Nb3VC2 (P3m1); r2SCAN+D3(BJ); lowest Γ-point phonon frequency excluding acoustic modes (imaginary reported as negative): 82.60 cm^-1
zinc-blende ZnO, shear strain of +5.4% between the [001] and [110] directions; Tersoff (force field); lowest Γ-point phonon frequency excluding acoustic modes (imaginary reported as negative): 628.6 cm^-1
Hf2ZrN2 (R3m); SevenNet-0 (machine-learned potential); lowest Γ-point phonon frequency excluding acoustic modes (imaginary reported as negative): 73.13 cm^-1
B2 ruthenium monosilicide, uniaxial ε_[001] = -4.5%, ε⊥ = 0; PET-MAD-S 1.6 (machine-learned potential); lowest Γ-point phonon frequency excluding acoustic modes (imaginary reported as negative): 284.4 cm^-1
cubic BaTiO3 (Pm-3m), -4.5% biaxial strain in the (001) plane; MACE-MPA-0 (machine-learned potential); lowest Γ-point phonon frequency excluding acoustic modes (imaginary reported as negative): -284.4 cm^-1
beta-GaS (P63/mmc), +4.5% biaxial strain in the (0001) plane; PBE+D3(BJ); lowest Γ-point phonon frequency excluding acoustic modes (imaginary reported as negative): 26.58 cm^-1
NaPF4 (Cmcm); SevenNet-0+D3(BJ) (machine-learned potential); lowest Γ-point phonon frequency excluding acoustic modes (imaginary reported as negative): -58.83 cm^-1
SbGaB₂N₄ (Amm2); MACE-MPA-0 (machine-learned potential) (remark: doubtful: it relaxed to a cell whose proportions differ from the given one's by over 8%); lowest Γ-point phonon frequency excluding acoustic modes (imaginary reported as negative): 69.41 cm^-1
BaTaO₃ (Pm3̄m), +3% (111) biaxial strain; DFT-PBE; lowest Γ-point phonon frequency excluding acoustic modes (imaginary reported as negative): 93.38 cm^-1
SnGe₄C (P2₁); MACE-MPA-0 (machine-learned potential); lowest Γ-point phonon frequency excluding acoustic modes (imaginary reported as negative): 56.84 cm^-1
1T-titanium diselenide, +2% (0001) biaxial strain, out-of-plane dimension fixed; r2SCAN+D3(BJ); lowest Γ-point phonon frequency excluding acoustic modes (imaginary reported as negative): 124.8 cm^-1
TaNbP₂ (Imm2); DFT-PBE; lowest Γ-point phonon frequency excluding acoustic modes (imaginary reported as negative): 158.4 cm^-1
SrCaTa₂O₆ (I4̄2m); SevenNet-0 (machine-learned potential); lowest Γ-point phonon frequency excluding acoustic modes (imaginary reported as negative): -81.97 cm^-1
TaNb₂P₃ (C2); PET-OMAD-S (machine-learned potential); lowest Γ-point phonon frequency excluding acoustic modes (imaginary reported as negative): 109.6 cm^-1
SnSiO₄ (Cmmm); PET-MAD-S 1.6 (machine-learned potential); lowest Γ-point phonon frequency excluding acoustic modes (imaginary reported as negative): 153.4 cm^-1
Be₂TeS (P4̄m2); PET-OMAD-S+D3(BJ) (machine-learned potential); lowest Γ-point phonon frequency excluding acoustic modes (imaginary reported as negative): 145.7 cm^-1
MgCuP (Pnma), +1% (100) biaxial strain; SevenNet-l3i5 (machine-learned potential); lowest Γ-point phonon frequency excluding acoustic modes (imaginary reported as negative): 66.64 cm^-1
Sr₂BiNbO₆ (Pmm2); SevenNet-l3i5 (machine-learned potential); lowest Γ-point phonon frequency excluding acoustic modes (imaginary reported as negative): -89.74 cm^-1
HfVO₄ (Pc); MACE-MPA-0 (machine-learned potential); lowest Γ-point phonon frequency excluding acoustic modes (imaginary reported as negative): 51.44 cm^-1
2H-germanium, +2.4% (101̄0) biaxial strain; PET-OMat-S (machine-learned potential); lowest Γ-point phonon frequency excluding acoustic modes (imaginary reported as negative): 53.23 cm^-1
SnGeS₂ (Pm); DFT-PBEsol; lowest Γ-point phonon frequency excluding acoustic modes (imaginary reported as negative): 37.49 cm^-1
titanium disulfide, freestanding sheet, constrained to the TiSe₂ lattice; RPBE (remark: doubtful); lowest Γ-point phonon frequency excluding acoustic modes (imaginary reported as negative): 25.87 cm^-1
TiVGe₂Si₂ (F222); PET-OMAD-S (machine-learned potential); lowest Γ-point phonon frequency excluding acoustic modes (imaginary reported as negative): 130.1 cm^-1
titanium dioxide (Pa3̄), constrained to the SnO₂ lattice; PET-OMat-S (machine-learned potential); lowest Γ-point phonon frequency excluding acoustic modes (imaginary reported as negative): -376.5 cm^-1
HfTa₂NbN₄ (P2/m); MACE-MPA-0 (machine-learned potential); lowest Γ-point phonon frequency excluding acoustic modes (imaginary reported as negative): -130.3 cm^-1
Sc₂InN₃ (P3̄m1), -1.2% (0001) biaxial strain; PET-MAD-S 1.6 (machine-learned potential); lowest Γ-point phonon frequency excluding acoustic modes (imaginary reported as negative): 137.6 cm^-1
Li₂BiNbO₆ (R3); MACE-MPA-0 (machine-learned potential); lowest Γ-point phonon frequency excluding acoustic modes (imaginary reported as negative): 140.7 cm^-1
rhombohedral Sb (R-3m), -0.5% biaxial strain in the (0001) plane; DFT-PBEsol; lowest Γ-point phonon frequency excluding acoustic modes (imaginary reported as negative): 95.98 cm^-1
WMoS₄, freestanding sheet, +6% in-plane uniaxial strain perpendicular to the shortest lattice vector, other dimensions fixed; Stillinger-Weber (force field); lowest Γ-point phonon frequency excluding acoustic modes (imaginary reported as negative): 135.3 cm^-1
PbSnSe2 (R-3m), on the lattice of PbSnS2; DFT-PBE; lowest Γ-point phonon frequency excluding acoustic modes (imaginary reported as negative): 72.02 cm^-1
tin antimonide (P6/mmm); DFT (LDA); lowest Γ-point phonon frequency excluding acoustic modes (imaginary reported as negative): 25.94 cm^-1
LiTlIn₂C₂ (P6̄m2); PET-MAD-S 1.6 (machine-learned potential); lowest Γ-point phonon frequency excluding acoustic modes (imaginary reported as negative): 23.49 cm^-1